MgZn₃Al (P2₁/m, monoclinic) / r²SCAN / real part ε_1 of the complex permittivity for 633 nm light -27 / absorptive part ε_2 of the complex permittivity for 633 nm light 41
Sr₂Mg₅Al₅ (Pmmm, orthorhombic) / r²SCAN / real part ε_1 of the complex permittivity for 633 nm light -10 / absorptive part ε_2 of the complex permittivity for 633 nm light 25
Ca₂LaPd₂ (P2₁/m, monoclinic) / r²SCAN / real part ε_1 of the complex permittivity for 633 nm light -3.9 / absorptive part ε_2 of the complex permittivity for 633 nm light 11
La₃Au₄Ge₄ (C2/m, monoclinic) / r²SCAN / real part ε_1 of the complex permittivity for 633 nm light 3.7 / absorptive part ε_2 of the complex permittivity for 633 nm light 17
Y₃Mg₃CuGa₂ (P6̄2m, hexagonal) / r²SCAN / real part ε_1 of the complex permittivity for 633 nm light -4.3 / absorptive part ε_2 of the complex permittivity for 633 nm light 22
Ta₃Sn (Pm3̄n, cubic) / r²SCAN / real part ε_1 of the complex permittivity for 633 nm light 4.7 / absorptive part ε_2 of the complex permittivity for 633 nm light 28
MgHf₃N₄ (Pm3̄m, cubic) / r²SCAN / real part ε_1 of the complex permittivity for 633 nm light -2.8 / absorptive part ε_2 of the complex permittivity for 633 nm light 3.1
Li₂Mn₂As₂H (I4/mmm, tetragonal) / r²SCAN / real part ε_1 of the complex permittivity for 633 nm light 2.8 / absorptive part ε_2 of the complex permittivity for 633 nm light 7.5